According to r2SCAN+rVV10, Mg₃Ga₂Se₆ [P1] has an elastic shear modulus of 19 GPa and an elastic modulus (E) of 48 GPa.
According to r2SCAN+rVV10, ordered Mg₀.₇₅Hg₀.₂₅S [P4̄3m] has a mass per unit volume of 3.59 g/cm³, an energy relative to the most stable decomposition products of 57 meV per atom and a crystal binding energy relative to isolated atoms of 3.59 eV per atom.
At the r2SCAN+rVV10 level, CCPSe (CuCrP₂Se₆) [C2/c] shows a sliding barrier ΔE_slide of 1.21 meV Å⁻² and a barrier height for layer gliding (at the higher-barrier gap where there are two) of 1.21 meV Å⁻².
According to r²SCAN, TlSrO₂(201) [Cmmm] has a specific surface energy of 0.43 J m-2.
According to r²SCAN, the (111) surface of K4Au8Ga [C2/m] has a specific surface energy of 0.48 J m-2.
At the r2SCAN+rVV10 level, ZnGaPS(112̄0) [R3m] shows a specific surface energy of 0.87 J m-2.
At the r²SCAN level, the (100) surface of AcIr2Zn4 [P42/mnm] shows a specific surface energy of 1.21 J m-2.
At the r²SCAN level, Mo₃Ni(321) [Pm3̄n] (no spin) shows a specific surface energy of 2.95 J m-2.
According to r2SCAN+D4, CdBi [C2/m] has a compression modulus of 38 GPa.
At the r2SCAN+rVV10 level, CuZnZrTe₃ [C2/m] shows a compression modulus of 27 GPa.
According to PBE0, Ca₇Mg₄CdO₁₂ [P3m1] has a mass per unit volume of 3.88 g/cm³ and an energy relative to the most stable decomposition products of 79 meV per atom.
At the r2SCAN+rVV10 level, Bi₂AsSe₂ [C2/m] shows a cell volume per atom of 27.8 Å³/atom.